As measured, undoped GeSe2 (amorphous) has an optical gap of 2.2 eV (optical absorption). Niobium substituting for germanium in GeSe₂ (space group I4̄2d) (on 1 of 10 sublattice sites) was studied in r2SCAN, where its computed width of the largest electronic gap close to E_F equals 0.724 eV and its computed HOMO-LUMO energy gap ΔE_HL equals 0.724 eV.

a Pd₂Cu₂Sn(1 1 0) slab (space group C2/m) (10.1 Å thin film) was studied in r2SCAN (remark: doubtful), where its electronic density of states near the Fermi level (within about 0.2 eV) equals 0.403 states/eV per atom.

a BaPdIn(0 0 1) slab (space group C2/m) (5.7 Å thin film) was studied in PET-OMat-S (machine-learned potential), where its surface energy σ equals 0.30 J m⁻².

Within CAM-B3LYP, FeTi2O5 (space group P-1) is found to have a computed HOMO-LUMO energy gap ΔE_HL of 4.865 eV and a maximum spin magnetic moment on a single atom of 3.572 μ_B.

Within HSE06, MgZn₂HgSTe₃ (space group Amm2) is found to have a mean atomic volume of 29.2 A^3/atom.

Within r2SCAN+D3(BJ), Hf₃Pt₂Se₁₀ (space group C2/m) is found to have a mean atomic volume of 24.2 A^3/atom.

Within r2SCAN, a MgHgS₂(0 1 0) slab (space group Cm) (7.6 Å thin film) is found to have an electron affinity (EA) of 4.10 eV.

Within r2SCAN, zinc substituting for cobalt in Heusler FeCo₂Ge (on 1 of 16 sublattice sites) is found to have an a-axis length of 5.728 Å, a mean dopant–neighbour distance over the 8 closest atoms of 2.529 Å and a change in average atomic volume of 1.323 %.

Within r2SCAN, RbCa₂Cl₅ (space group Immm) is found to have a mean atomic volume of 27.2 A^3/atom.

The (11-20) surface of ZnMoF6 (space group R-3) (10.4 Å film) was studied in HSE06, where its electron affinity (EA) equals 5.82 eV.

Within LDA, the (010) surface of Mg3ZnO4 (space group Cm) (4.9 Å film) (remark: doubtful: it includes the strain energy of another functional's geometry) is found to have a surface energy σ of 1.58 J m⁻².

Sulfur substituting for phosphorus in BaMnP (space group P4/nmm) (on 1 of 8 sublattice sites) was studied in HISS (remark: doubtful: it relaxed to a cell whose proportions differ from the given one's by over 8%), where its electronic density of states near the Fermi level (within about 0.4 eV) equals 0.278 states/eV per atom, its spin polarisation near the Fermi level equals -30.98 %, its net spin magnetic moment per cell equals 33.05 μ_B and its maximum spin magnetic moment on a single atom equals 4.391 μ_B.